DFT results

compound, space group, system, theory, remark, result, experiment
titanium sulfide Ti3S4, "C2/m, No. 12", -, r2SCAN, the magnetic order is undecided, net magnetization 0.17 μ_B/atom, -
ordered Mg0.5Hg0.5ScS2Cl, "C2/m, No. 12", -, HSEsol, -, calculated Eg (direct) 3.25 eV; calculated SOC-corrected band gap 2.89 eV; density 3.35 g/cm3; signed distance to the hull of all other phases (positive above) 64 meV/atom, -
Ca-La-Pd compound CaLa8Pd6, "R-3, No. 148", -, r2SCAN, -, bulk elastic modulus 51 GPa, -
rubidium hafnium titanium nitride RbHf3TiN5, "R3m, No. 160", -, r2SCAN, -, density 9.61 g/cm3; signed distance to the hull of all other phases (positive above) 57 meV/atom; DOS at the Fermi level 0.04 per eV per atom, -
ordered GaSe0.5S0.5, "Pmn2_1, No. 31", (0 1 0)-oriented surface, r2SCAN+rVV10, -, specific surface energy 0.51 J/m2, -
c-BN, -, -, r2SCAN, -, shear modulus 403 GPa; Young's modulus 901 GPa, "shear modulus = 405 GPa (cubic, polycrystal, 298 K), Young's modulus = 900 GPa (cubic)"
lead titanium oxide PbTi3O7, "P2_1/m, No. 11", -, r2SCAN, -, net magnetization 0.00 μ_B/atom, -
yttrium cadmium selenide Y2CdSe4, "Pnma, No. 62", (0 0 1)-oriented surface, r2SCAN+rVV10, perhaps lowered by a distortion, specific surface energy 0.74 J/m2, -
yttrium tungsten nitride YWN3, "C2/c, No. 15", -, r2SCAN, -, volume per atom 15.2 Å³/atom, -
HgTi2O5, Cmcm, -, r2SCAN, -, heat of formation -2.50 eV/atom, -
Ti-Nb-Ga-Al compound Ti2Nb5Ga3Al20, "Cmmm, No. 65", -, r2SCAN, -, density 4.61 g/cm3; signed distance to the hull of all other phases (positive above) 23 meV/atom; cohesion energy 4.48 eV/atom; DOS at the Fermi level 0.15 per eV per atom, -
ordered Hf0.5Zr0.5O2, "P-1, No. 2", -, RPBE, -, energy of hydrogen adsorption with the revised Perdew–Burke–Ernzerhof (RPBE) functional 1.21 eV, -
lead hafnium oxide PbHfO3, "R3c, No. 161", -, r2SCAN+rVV10, -, net magnetization 0.00 μ_B/atom, -
O25W8, "P1, No. 1", -, r2SCAN, -, density 7.22 g/cm3; signed distance to the hull of all other phases (positive above) 52 meV/atom; cohesion energy 6.28 eV/atom, -
ClMgSbSr, "R-3m, No. 166", -, HSE06, -, calculated Eg (direct) 2.44 eV, -
Cd7I12, P2/m, -, r2SCAN+rVV10, -, heat of formation -0.65 eV/atom, -